First-principles data

r2SCAN+rVV10 predicts that Cs1 Sc1 Te3 Zn1 (Cmcm) has a CBM effective mass of 0.80 m₀.
r2SCAN+rVV10 predicts that C17H18O3 (P-1) has a CBM effective mass of 9.40 m₀.
r2SCAN+rVV10 predicts that Ba2 Br6 Li1 Na1 (P21/c) has a CBM effective mass of 0.35 m₀.
r²SCAN gives SrZrSi3O9 (P-6c2) a CBM effective mass of 0.97 m₀.
r²SCAN gives NaTaS2 (P63/mmc) a CBM effective mass of 0.55 m₀.
r²SCAN predicts that Ir1 La1 O6 Sr2 (C2/m) has a CBM effective mass of 5.60 m₀.
r2SCAN+rVV10 gives Au2 Cu1 In1 O6 (C2/c) a CBM effective mass of 1.70 m₀.
r2SCAN+rVV10 gives C13H9BrF5N (Pc) a CBM effective mass of 3.30 m₀.
r2SCAN+rVV10 gives Sr2GaAlSe5 (Cmc21) a CBM effective mass of 0.38 m₀.
r2SCAN+U predicts that CoMnWO6 (P-31c) has a CBM effective mass of 2.60 m₀.
r2SCAN+rVV10 predicts that Br5 F1 K6 (C2/m) has a CBM effective mass of 0.41 m₀.
r²SCAN predicts that CuInHfSe3 (Cmcm) has a CBM effective mass of 0.59 m₀.
r2SCAN+rVV10 gives C14H8O2 (P21/c) a CBM effective mass of 7.20 m₀.
r²SCAN gives F6 Ra1 Rh1 (R-3m) a CBM effective mass of 23.00 m₀.
r2SCAN+rVV10 predicts that CsSrGaSe3 (Cmcm) has a CBM effective mass of 0.35 m₀.
r2SCAN+rVV10 predicts that C18H16N6 (P21/c) has a CBM effective mass of 8.70 m₀.
r²SCAN gives Ni2 S3 Tl1 (R-3m) a CBM effective mass of 0.49 m₀.
r²SCAN predicts that Ag5 Br2 F5 (P-1) has a CBM effective mass of 2.90 m₀.
r²SCAN predicts that Cs1 K1 N2 O6 (C2/c) has a CBM effective mass of 2.60 m₀.
r2SCAN+rVV10 gives Br6 Ca1 Sc1 Tl1 (P-31c) a CBM effective mass of 2.90 m₀.
r²SCAN predicts that Cd1 F6 Ga1 Rb1 (Imma) has a CBM effective mass of 0.57 m₀.
r²SCAN gives Hf5 O12 Rb4 (P-3m1) a CBM effective mass of 1.60 m₀.
r2SCAN+rVV10 predicts that C5H5N5O (guanine) (P21/c) has a CBM effective mass of 2.40 m₀.
r2SCAN+rVV10 gives CsInS2 (C2/c) a CBM effective mass of 0.32 m₀.
r²SCAN predicts that Ag1 F4 Y1 (Pnma) has a CBM effective mass of 0.70 m₀.
r²SCAN gives Ho2O2(CN2) (P-3m1) a CBM effective mass of 0.72 m₀.
r2SCAN+rVV10 predicts that I1 Sr1 Te1 Tl1 (R3m) has a CBM effective mass of 1.40 m₀.
r²SCAN gives F2 Hg1 O3 W1 (P21/m) a CBM effective mass of 1.40 m₀.
r²SCAN predicts that Cs2 F6 Na1 Sm1 (Fm-3m) has a CBM effective mass of 0.47 m₀.
r²SCAN predicts that H1 Na1 O4 Si1 Zn1 (P212121) has a CBM effective mass of 0.46 m₀.
r²SCAN predicts that K2 Mo1 O6 Se1 (P21/c) has a CBM effective mass of 19.00 m₀.
r2SCAN+rVV10 gives Ba2 C1 Cl2 N2 (C2/m) a CBM effective mass of 0.68 m₀.